Task: estimate the GFN1-xTB (tight binding) result for NbPt2Se6 [P-3m1] (shear strain of +3.6% between the [1-100] and [0001] directions).
Answer: electronic density of states near the Fermi level (within about 0.2 eV) 1.006 states/eV per atom, strain energy per atom -15.26 meV atom⁻¹ and shear stress -0.134 GPa

Q: What does DFT-PBE give for NiAs-type IrSn (+4.5% uniaxial deformation along [1-100], cell otherwise fixed)?
A: The electronic density of states near the Fermi level (within about 0.2 eV) is 0.492 states/eV per atom, the average electron speed at the Fermi level is 6.336 10⁵ m/s and the axial stress under uniaxial loading (tensile positive) is 8.069 GPa.

Task: estimate the rev-vdW-DF2 result for Pb5C3Ge2 [P3m1] (external pressure of 3 GPa).
Answer: electronic density of states near the Fermi level (within about 0.2 eV) 0.289 states/eV per atom

Q: What does PBEsol+SOC give for ordered Hf0.5Zr0.5N [P4/mmm] (+1% uniaxial deformation along [100])?
A: The electronic density of states near the Fermi level (within about 0.2 eV) is 0.310 states/eV per atom and the average electron speed at the Fermi level is 9.919 10⁵ m/s.